First-principles data

[PBEsol, harmonic] LaAuAl3 (I4mm), element: Au: Au RMS thermal displacement per Cartesian direction at 298 K from PBEsol = 0.084 Å